Calculated properties

Compound & Case & Functional & Remark & Stable charge with the Fermi level at the VBM of amorphous La2O3 [e] & Stable charge with the Fermi level at the CBM of amorphous La2O3 [e] \\
\hline
oxygen vacancy with incorporated fluorine near the interface between amorphous La2O3 and the amorphous SiO2 beneath it & 2.4 Å into the a-La2O3 from interface 1 & DFT (r2SCAN) & one site in one model; shallow levels aren't counted; includes a wider rearrangement of the stack & 1 & -1 \\
near-interface oxygen vacancy in a-La2O3/a-HfO2 & z = 5.2 Å into a-HfO2 (z = 0 at interface 2), bonding neighbors: 3 Hf & HISS & one site in one model; shallow levels aren't counted; includes a wider rearrangement of the stack; a lower structure may be missing & 2 & -2 \\